Calculated properties

N on Si's site near the interface of pseudomorphic Si0.75Ge0.25 on Si(001) (7.2 angstroms inside the silicon from interface 1) was studied in hybrid DFT (HSE06) (remark: one site in one model; shallow levels aren't counted), where its stable charge with the Fermi level at the VBM of Si0.75Ge0.25 equals 1 e and its stable charge with the Fermi level at the CBM of Si0.75Ge0.25 equals -1 e.
interstitial hydrogen close to the interface of a HfO2/SiO2 bilayer on (001)-oriented Si0.75Ge0.25 biaxially strained to the Si lattice constant (3.7 Å into the Si0.75Ge0.25 from interface 1, the upper (001) face of Si0.75Ge0.25 against SiO2, bonded to 2 Si at charge +1, bonded to 1 Si at charge -1) was studied in hybrid DFT (HSE06) (remark: one site in one model; shallow levels aren't counted), where its stable charge with the Fermi level at the VBM of Si0.75Ge0.25 equals 1 e and its stable charge with the Fermi level at the CBM of Si0.75Ge0.25 equals -1 e.
interstitial O near the SiO2/Si0.75Ge0.25(001) interface, with Si0.75Ge0.25 strained to match Si (3.7 Å into amorphous SiO2 from interface 2, bonded to 1 O + 1 Si at charge 0 and to 2 Si at charge -2) was studied in HISS (remark: one site in one model; shallow levels aren't counted; the defect moves or rebonds away from this site; its depth differs with its charge), where its stable charge with the Fermi level at the VBM of Si0.75Ge0.25 equals 0.00 e and its stable charge with the Fermi level at the CBM of Si0.75Ge0.25 equals -2 e.